Simulation summary

PET-MAD-S 1.6 (machine-learned potential) predicts that In₄SiGeS₂Te₄ in Amm2, no. 38 (at 0.5 GPa) has a volume of 26.3 Å3/atom.

rVV10 predicts that TiV₂S₄Se₂ in P3̄m1, no. 164 (on the lattice of TiSn2S4Se2) (remark: without LO-TO splitting) has a maximum zone-center phonon frequency (no LO-TO splitting) of 285 1/cm.

PET-MAD-S 1.6+D3(BJ) (machine-learned potential) predicts that Y₂CBr₂ in R3̄m, no. 166 (+1.2% shear strain between [11-20] and [0001]) (remark: without LO-TO splitting) has a maximum zone-center phonon frequency (no LO-TO splitting) of 501 1/cm.

sX-LDA predicts that ordered Ge₀.₇₅Si₀.₂₅ in R3m, no. 160 has a calculated electronic band gap of 0.61 eV.

DFT-HSE06 predicts that BSi2As in I-42d (+0.75% biaxial strain in the (001) plane) has a calculated electronic band gap of 0.62 eV.

DFT-r2SCAN predicts that Ta₃NbW₂Cu₂ in Pmm2, no. 25 has a crystallographic density D_x of 14.72 g/cm^3, a mean NN distance of 2.739 Å, a cell parameter a of 3.253 Å, a b-axis length of 6.511 Å, a length of lattice vector c of 6.021 Å and an average distance from the Cu site to its 8 nearest neighbors of 2.740 Å.

PET-MAD-S 1.6 (machine-learned potential) predicts that Sc4InC2S in P-6m2 has a volume of 17.0 Å3/atom.

PBEsol+DMFT gives V₃MoN₄ in P6̄m2, no. 187 a largest persistent d-electron local moment in the paramagnet of 0.080 μB, a max. instantaneous d moment of 1.672 μB and a quasiparticle mass renormalisation of 1.198.